LDA predicts that gallium on the mercury site in cadmium mercury telluride (Cd₃HgTe₄) (space group Amm2) (1 in 4) (remark: doubtful: it includes the strain energy of another functional's geometry) has an energy of substitution of 0.09 eV.
LDA gives VNi₂Zn intermetallic (space group P4/mmm) a N(E) within ~0.2 eV of E_F of 0.669 states/eV per atom and a ⟨v_F⟩ of 3.789 10⁵ m/s.
r2SCAN gives Ge2Mg2Se3Te (space group Cm) a formation enthalpy of -0.69 eV/atom.
PET-MAD-S 1.6+D3(BJ) (machine-learned potential) predicts that In₂Y₂SeS₅ (space group Cm) has a G_VRH of 18.34 GPa, a Hill Young's modulus E_H of 47.21 GPa, a max. Γ phonon freq. (computed cell) of 378.8 cm⁻¹, an enthalpy of mixing ΔH_mix from the P3m1 end members YInSe₃ and YInS₃ of 14.57 meV atom⁻¹ and a ν_H of 0.287.
PBEsol gives calcium lead antimonide (Ca₁₀PbSb₅) (space group Amm2) (middle pair) (remark: doubtful: the average over energy may be far from the value at the Fermi level itself, and can even change the other way) a N(E) within ~0.4 eV of E_F of 0.294 states/eV per atom.
PBEsol predicts that a neutral phosphorus vacancy in VPO₄F (space group P-1) (28-atom cell) has a theoretical widest band gap in the vicinity of the Fermi level of 1.448 eV and a theoretical energy of the lowest unoccupied state relative to the highest occupied state of 0.000 eV.
PBEsol predicts that the (11-20) surface of BaCu2In (space group R-3m) (9.0 Å film) has an E_surf of 0.86 J m-2.
r2SCAN+rVV10 predicts that sodium on the scandium site in scandium telluride (ScTe) (space group P6₃/mmc) (1 in 16) has a N(E) within ~0.4 eV of E_F of 0.587 states/eV per atom.